DFT results

## monoclinic O2Zr [P2_1/c, no. 14], Nb(Zr)-Y(Zr) complex, charge -1, spin 1/2, about C1 symmetry, nucleus: Nb with 7 O at 2.01 to 2.28 Å, part of the defect and with the most spin
PBEsol on HSE06 geometries results
remark: not checked against measurements; the sign means little, as η is near 1
nuclear quadrupole coupling constant for niobium-93: -100 MHz